Computed values

NaNCO (R3m), (11-20) surface, 6.9 Å film by LAK -> electron affinity 1.4 eV
AlAs, (110)-cut slab, thickness: approx. 14 Å by DFT (PBE) -> electron affinity 4.5 eV
BaSeS (Cc, no. 9), (010) surface, film thickness 7.2 Å by HSE06@PBE -> electron affinity 2.3 eV
MgSiO₃ (C2/m, no. 12), (100) surface, film thickness 5.2 Å by DFT (PBE) -> electron affinity 3.5 eV
orthorhombic perovskite SrZrO₃ (Pnma, no. 62), (100) surface, film thickness 11.6 Å by optB88-vdW -> electron affinity 2.3 eV
BiSbSTe2 (R3m), sheet, 1 layer by PBE0@PBE (remark: doubtful) -> electron affinity 3.8 eV
BP (P6₃/mmc, no. 194), two-dimensional crystal, 3 layers thick by DFT-LDA -> electron affinity 5.3 eV
CdCl₂ (R3̄m, no. 166), two-dimensional crystal, 4 layers thick by PBE+D3(BJ) -> electron affinity 4.3 eV
WSeS (P3̄m1, no. 164), two-dimensional crystal, 1 ML by optB88-vdW (remark: doubtful) -> electron affinity 3.6 eV
zincblende SnC, (110) surface, H-terminated 5.3 Å slab by HSE06@PBE -> electron affinity 2.1 eV
ThSiO₄ (I4₁/amd, no. 141), (110) surface, film thickness 12.6 Å by vdW-DF-cx -> electron affinity 2.9 eV
half-Heusler LuNiSb (F4̄3m, no. 216), (110) surface, film thickness 4.4 Å by DFT (PBEsol) -> electron affinity 3.4 eV